| crystal | case | functional | result |
|---|---|---|---|
| the third transition state in the aqueous cleavage of the Ge-Ge bond of Ge(OGeH3)2(GeH3)-GeH3 (a cluster model of germanium under its native oxide) by F⁻ | 3 further explicit waters, etchant at 1 mol/L, direct path with no adduct; at this point: H transfer | B3LYP-D4/C-PCM | internuclear distance of the scissile Ge–Ge bond to the leaving group 4.312 Å; imag. freq. (abs. value) 1339 cm⁻¹ |
| the transition state in the aqueous oxidation of the Ge-Ge bond of GeH3-GeH3 (a cluster model of germanium) by ClO⁻ | 3 further explicit waters, etchant at 1 mol/L, one-step oxidation; at this point: 2 Ge-O bonds form, Ge-Ge breaks and O-Cl breaks | B3LYP-D4/C-PCM | internuclear distance of the scissile Ge–Ge bond to the leaving group 2.572 Å; imag. freq. (abs. value) 466 cm⁻¹; Ge-O distance (forming bond) 2.611 Å; angle between the forming bond and the leaving-group bond 46 degrees |
| first transition state in the aqueous cleavage of the Ge-Ge bond of Ge(OH)3-GeH3 (a cluster model of germanium) by OH⁻ with N(CH3)4⁺ | 3 further explicit waters, etchant at 1 mol/L, its parts already together, associative path; at this point: Ge-O forms | B3LYP-D4/C-PCM | internuclear distance of the scissile Ge–Ge bond to the leaving group 2.431 Å; imag. freq. (abs. value) 94 cm⁻¹; Ge-O distance (forming bond) 2.573 Å; angle between the forming bond and the leaving-group bond 81 degrees |
| third transition state in the aqueous cleavage of the Ge-Ge bond of Ge(OH)3-GeH3 (a cluster model of germanium) by water (helped by NH3) | 3 further explicit waters, etchant at 1 mol/L, associative path; at this point: H transfer | B3LYP-D4/C-PCM | internuclear distance of the scissile Ge–Ge bond to the leaving group 4.131 Å; imag. freq. (abs. value) 1304 cm⁻¹ |
| first intermediate in the aqueous cleavage of the Ge-Ge bond of Ge(GeH3)(OH)2-GeH3 (a cluster model of germanium) by HF2⁻ | 3 further explicit waters, etchant at 1 mol/L, associative path; at this point: adduct | B3LYP-D4/C-PCM | internuclear distance of the scissile Ge–Ge bond to the leaving group 2.442 Å; length of the new Ge-F bond 2.112 Å; entering group–reaction centre–leaving group bond angle 86 degrees |
| intermediate in the aqueous oxidation of the Ge-Ge bond of GeH(OH)2-GeH3 (a cluster model of germanium) by H2O2 with HCl | 3 further explicit waters, etchant at 1 mol/L, its parts already together, multistep oxidation; at this point: adduct | B3LYP-D4/C-PCM | internuclear distance of the scissile Ge–Ge bond to the leaving group 2.441 Å |